r2SCAN run on BiPtSb [P213, #198] finished: heat of formation = -0.4 eV/atom
r2SCAN+rVV10 run on zircon-type tantalum borate (remark: without LO-TO splitting) finished: highest Γ-point phonon frequency = 1011 cm⁻¹
r2SCAN, at 300 K with vibrations run on Mg2Si2As3P [C2] finished: mean atomic volume at T = 300 K (r²SCAN, lattice vibrations included) = 22.87 Å^3/atom
G0W0 with spin-orbit coupling run on Cd2CsI5 [P21/m, #11] finished: calculated band gap = 3.9 eV